First-principles data

r2SCAN + Landauer transport predicts that the fcc Rh(111) / one sheet of 2H-MoS2 / fcc Rh(111) junction (listed from the bottom up, matched at 4:3:4 surface cells, strained by up to 1.3%, each crystal's close-packed rows turned from the last one's by 30° then 30°, the two leads twinned, taking the sheet's zigzag rows) (remark: this method missed its lab check on sharp joins of pure metals; an idealized interface) has an area-normalized resistance of 1.82 fΩ m², a 1 − T̄ (T̄ = mean electron transmission probability) of 80.1 % and a Landauer conductance per unit area of 0.4395 ×10¹⁵ S/m².
LAK + Landauer transport predicts that the Mo(110)/TiC(001)/Mo(110) stack (bcc Mo, 4 atomic planes of rocksalt TiC) (listed from the bottom up, matched at 7:5:7 surface cells, strained by up to 2%, each crystal's close-packed rows turned from the last one's by 9° then 9°) (remark: the same calculation in r2SCAN missed its lab check on sharp joins of pure metals; an idealized interface) has an area-normalized resistance of 3.77 fΩ m², a 1 − T̄ (T̄ = mean electron transmission probability) of 80.9 % and a Landauer conductance per unit area of 0.2148 ×10¹⁵ S/m².
PBEsol + Landauer transport predicts that the Σ85 (760)[001] symmetric tilt grain boundary in fcc Cu (remark: the same calculation in r2SCAN missed its lab check; a lower structure may exist; may depend on the cell's size) has an area-normalized resistance of 0.0453 fΩ m², a 1 − T̄ (T̄ = mean electron transmission probability) of 5.04 % and a Landauer conductance per unit area of 1.114 ×10¹⁵ S/m².
LAK + Landauer transport predicts that the Σ5 (210)[001] symmetric tilt grain boundary in rock-salt TiN (remark: the same calculation in r2SCAN missed its lab check on pure metals' clean boundaries) has an area-normalized resistance of 1.87 fΩ m², a 1 − T̄ (T̄ = mean electron transmission probability) of 69.6 % and a Landauer conductance per unit area of 0.3730 ×10¹⁵ S/m².
r2SCAN + Landauer transport gives the Σ51 (117)[1-10] symmetric tilt grain boundary in CsCl-type IrAl (remark: this method missed its lab check on pure metals' clean boundaries; may not be converged) an area-normalized resistance of 5.48 fΩ m², a 1 − T̄ (T̄ = mean electron transmission probability) of 63.6 % and a Landauer conductance per unit area of 0.1162 ×10¹⁵ S/m².
r2SCAN + Landauer transport predicts that the Σ37 (743)[-111] symmetric tilt grain boundary in fcc Al (remark: this method missed its lab check) has an area-normalized resistance of 0.352 fΩ m², a 1 − T̄ (T̄ = mean electron transmission probability) of 33.2 % and a Landauer conductance per unit area of 0.9427 ×10¹⁵ S/m².
PBEsol + Landauer transport predicts that the Σ21 (4-21)[11-2] symmetric tilt grain boundary in bcc Nb (remark: the same calculation in r2SCAN missed its lab check) has an area-normalized resistance of 0.555 fΩ m², a 1 − T̄ (T̄ = mean electron transmission probability) of 51.5 % and a Landauer conductance per unit area of 0.9281 ×10¹⁵ S/m².
PBEsol + Landauer transport gives the Σ99 (771)[1-10] symmetric tilt grain boundary in fcc Ag (remark: the same calculation in r2SCAN missed its lab check; a lower structure may exist; may depend on the cell's size; the boundary changed form in its last relaxation) an area-normalized resistance of 0.175 fΩ m², a 1 − T̄ (T̄ = mean electron transmission probability) of 13.7 % and a Landauer conductance per unit area of 0.7791 ×10¹⁵ S/m².
r2SCAN + Landauer transport predicts that the Σ65 (810)[001] symmetric tilt grain boundary in fcc Ir (remark: this method missed its lab check; may not be converged) has an area-normalized resistance of 0.415 fΩ m², a 1 − T̄ (T̄ = mean electron transmission probability) of 45.7 % and a Landauer conductance per unit area of 1.102 ×10¹⁵ S/m².
LAK + Landauer transport predicts that the bcc Mo(110) / 3 atomic planes of Ta-terminated rock-salt TaN(111) / hcp Ru(0001) junction (listed from the bottom up, matched at 10:9:12 surface cells, strained by up to 2.5%, each crystal's close-packed rows turned from the last one's by 0° then 29°) (remark: the same calculation in r2SCAN missed its lab check on sharp joins of pure metals; an idealized interface) has an area-normalized resistance of 1.75 fΩ m², a mean electron reflectivity seen from the lower Mo of 62.5 %, an average electron reflection coefficient, incident from the top Ru of 77.0 % and a Landauer conductance per unit area of 0.3988 ×10¹⁵ S/m².
r2SCAN + Landauer transport predicts that the bcc Mo(110) / MnP-type NiSi(010) junction (listed from the bottom up, matched at 12:3 surface cells, strained by up to 1%, each crystal's close-packed rows turned from the last one's by 22°) (remark: this method missed its lab check on sharp joins of pure metals; an idealized interface) has an area-normalized resistance of 1.94 fΩ m², a mean electron reflectivity seen from the lower Mo of 73.4 %, an averaged electron reflection probability from the overlying NiSi side of 44.8 % and a Landauer conductance per unit area of 0.3043 ×10¹⁵ S/m².
PBEsol + Landauer transport gives the bcc W(110) / δ-Ni2Si(010) junction (listed from the bottom up, matched at 9:2 surface cells, strained by up to 2.1%, each crystal's close-packed rows turned from the last one's by 6°) (remark: the same calculation in r2SCAN missed its lab check on sharp joins of pure metals; an idealized interface) an area-normalized resistance of 2.32 fΩ m², a mean electron reflectivity seen from the lower W of 68.1 %, an averaged electron reflection probability from the overlying Ni₂Si side of 61.0 % and a Landauer conductance per unit area of 0.2780 ×10¹⁵ S/m².
LAK + Landauer transport predicts that 3.2 O atoms per nm² between two CsCl-type RuAl(110) crystals (listed from the bottom up, close-packed rows parallel) (remark: the same calculation in r2SCAN missed its lab check on sharp joins of pure metals; an idealized interface) has an area-normalized resistance of 0.614 fΩ m², a 1 − T̄ (T̄ = mean electron transmission probability) of 45.4 % and a Landauer conductance per unit area of 0.7398 ×10¹⁵ S/m².
r2SCAN + Landauer transport gives the Σ17 (410)[001] symmetric tilt grain boundary in CsCl-type RhAl (remark: this method missed its lab check on pure metals' clean boundaries) an area-normalized resistance of 1.85 fΩ m², a 1 − T̄ (T̄ = mean electron transmission probability) of 45.9 % and a Landauer conductance per unit area of 0.2483 ×10¹⁵ S/m².
LAK + Landauer transport predicts that the asymmetric 43.2° grain boundary (5 -8 4)/(-10 -2 1) (Σ35) in L12 Zr3Al (remark: the same calculation in r2SCAN missed its lab check on pure metals' clean boundaries) has an area-normalized resistance of 3.03 fΩ m², an average reflection probability R for electrons incident from the (5 8̄ 4) grain of 60.7 %, an average reflection probability R for electrons incident from the (1̄0 2̄ 1) grain of 61.7 % and a Landauer conductance per unit area of 0.2021 ×10¹⁵ S/m².
LAK + Landauer transport predicts that the bcc Mo(001) / Si-terminated fluorite CoSi2(001) junction (listed from the bottom up, matched at 13:9 surface cells, strained by up to 0.4%, each crystal's close-packed rows turned from the last one's by 34°) (remark: the same calculation in r2SCAN missed its lab check on sharp joins of pure metals; an idealized interface) has an area-normalized resistance of 3.65 fΩ m², a mean electron reflectivity seen from the lower Mo of 82.4 %, an averaged electron reflection probability from the overlying CoSi₂ side of 72.5 % and a Landauer conductance per unit area of 0.2121 ×10¹⁵ S/m².